Computed values

Formula & Case & Method & Remark & min. Si-Si bond distance [Å] & Upper end of the Si–Si bond-length range [Å] & r(Si_surf–Ni_ads) [Å] \\
\hline
Si(100)-(2×1), with one H on each dimer atom & surface Si atom (bonded to 3 Si, and to Ni of the adsorbate; level with the adsorbate-free surface's top heavy atom) beside the adsorbed product of the step Si-H* + Ni(iPr-amd)2 → Si-Ni(iPr-amd)* + HiPr-amd (iPr-amd = N,N'-diisopropylacetamidinato), coverage 0.85 per nm² & r²SCAN+rVV10 & the product may have lower forms & 2.32 & 2.35 & 2.25 \\